Compound, Symmetry, Theory, Lattice parameter along the a axis [Å], Lattice constant b [Å], Lattice parameter c [Å]
Ba4PtPdBr2, P2/m, r²SCAN, 7.854, 4.532, 8.649
Pd4 Y1 Zn8, "C2/m, #12", r²SCAN, 10.23, 8.675, 5.417